First-principles data

[r2SCAN] HfNi2B2 (space group I4/mmm): intermediate principal plasma energy normalized to the largest = 0.59, flat-surface solar absorptance = 36 %, visible light transmittance of a film 10 nm thick = 29 %, plasmonic quality factor −ε_1/ε_2 at 633 nm = 0.35, optical reflectivity at a wavelength of 633 nm = 62 %, 633 nm reflectivity contrast between light polarizations = 10 points
[r2SCAN] HfSb (space group Cmcm): intermediate principal plasma energy normalized to the largest = 0.99, flat-surface solar absorptance = 50 %, visible light transmittance of a film 10 nm thick = 24 %, plasmonic quality factor −ε_1/ε_2 at 633 nm = 0.00, optical reflectivity at a wavelength of 633 nm = 50 %, 633 nm reflectivity contrast between light polarizations = 5 points
[r2SCAN+rVV10] Sc7In3 (space group Immm, orthorhombic): intermediate principal plasma energy normalized to the largest = 0.76, flat-surface solar absorptance = 48 %, visible light transmittance of a film 10 nm thick = 34 %, plasmonic quality factor −ε_1/ε_2 at 633 nm = 0.11, optical reflectivity at a wavelength of 633 nm = 51 %, 633 nm reflectivity contrast between light polarizations = 7 points
[r2SCAN+rVV10] PbGe3 (space group P-4m2, tetragonal): intermediate principal plasma energy normalized to the largest = 1, flat-surface solar absorptance = 54 %, visible light transmittance of a film 10 nm thick = 29 %, plasmonic quality factor −ε_1/ε_2 at 1550 nm = 0.00, optical reflectivity at a wavelength of 1550 nm = 51 %, 1550 nm reflectivity contrast between light polarizations = 4 points
[r2SCAN] Ba2Ag3In (space group Cm, monoclinic): intermediate principal plasma energy normalized to the largest = 0.81, flat-surface solar absorptance = 40 %, visible light transmittance of a film 10 nm thick = 35 %, plasmonic quality factor −ε_1/ε_2 at 633 nm = 0.46, optical reflectivity at a wavelength of 633 nm = 60 %, 633 nm reflectivity contrast between light polarizations = 7 points
[r2SCAN] NiZr2N2 (space group I4/mmm, tetragonal): intermediate principal plasma energy normalized to the largest = 1, flat-surface solar absorptance = 51 %, visible light transmittance of a film 200 nm thick = 0.00 %, plasmonic quality factor −ε_1/ε_2 at 555 nm = 0.00, optical reflectivity at a wavelength of 555 nm = 36 %, 555 nm reflectivity contrast between light polarizations = 20 points
[r2SCAN] Mg2Ni3Zn (space group R-3m, rhombohedral): intermediate principal plasma energy normalized to the largest = 0.71, flat-surface solar absorptance = 35 %, visible light transmittance of a film 10 nm thick = 35 %, plasmonic quality factor −ε_1/ε_2 at 555 nm = 0.77, optical reflectivity at a wavelength of 555 nm = 62 %, 555 nm reflectivity contrast between light polarizations = 10 points
[r2SCAN] CsCl-type stannous telluride: intermediate principal plasma energy normalized to the largest = 1, flat-surface solar absorptance = 38 %, visible light transmittance of a film 200 nm thick = 0.00 %, plasmonic quality factor −ε_1/ε_2 at 555 nm = 0.00, optical reflectivity at a wavelength of 555 nm = 56 %, 555 nm reflectivity contrast between light polarizations = 0 points
[r2SCAN+rVV10] PaSc (space group P-6m2, hexagonal): intermediate principal plasma energy normalized to the largest = 1, flat-surface solar absorptance = 28 %, visible light transmittance of a film 10 nm thick = 20 %, plasmonic quality factor −ε_1/ε_2 at 633 nm = 0.78, optical reflectivity at a wavelength of 633 nm = 72 %, 633 nm reflectivity contrast between light polarizations = 9 points
[r2SCAN] Nb2BC (space group Cmcm, orthorhombic): intermediate principal plasma energy normalized to the largest = 0.97, flat-surface solar absorptance = 45 %, visible light transmittance of a film 200 nm thick = 0.00 %, plasmonic quality factor −ε_1/ε_2 at 555 nm = 0.00, optical reflectivity at a wavelength of 555 nm = 50 %, 555 nm reflectivity contrast between light polarizations = 12 points
[r2SCAN] Li2Cu3Ge (space group R-3m): intermediate principal plasma energy normalized to the largest = 0.63, flat-surface solar absorptance = 32 %, visible light transmittance of a film 10 nm thick = 32 %, plasmonic quality factor −ε_1/ε_2 at 633 nm = 0.91, optical reflectivity at a wavelength of 633 nm = 68 %, 633 nm reflectivity contrast between light polarizations = 10 points
[r2SCAN] Ti5In2Sn (space group I4/mmm): intermediate principal plasma energy normalized to the largest = 1, flat-surface solar absorptance = 44 %, visible light transmittance of a film 10 nm thick = 25 %, plasmonic quality factor −ε_1/ε_2 at 633 nm = 0.00, optical reflectivity at a wavelength of 633 nm = 54 %, 633 nm reflectivity contrast between light polarizations = 1 points